1. α-cristobalite SiO2 in P41212, neutral Si vacancy, 24-atom cell: HSE06@PBE calculated widest gap near the Fermi level 3.770 eV, calculated gap between filled and empty levels 2.116 eV, net spin moment of the cell 4 μB, largest spin moment on one atom 0.565 μB [expt.: undoped SiO2 (phase not stated): band gap 9.0 eV (indirect)]
2. ordered Mg0.25Cd0.5Zn0.25S in Pm, neutral cadmium-on-zinc antisite, supercell size: 32 atoms: r²SCAN calculated widest gap near the Fermi level 2.227 eV, calculated gap between filled and empty levels 2.227 eV
3. ordered Ga0.2Al0.8P in Cm, neutral phosphorus vacancy (site 2 of 5), supercell size: 30 atoms: HSEsol calculated widest gap near the Fermi level 1.071 eV, calculated gap between filled and empty levels 0.000 eV
4. inverse perovskite Sr3PbO, neutral oxygen vacancy, supercell size: 40 atoms: PBE0 calculated widest gap near the Fermi level 0.816 eV, calculated gap between filled and empty levels 0.816 eV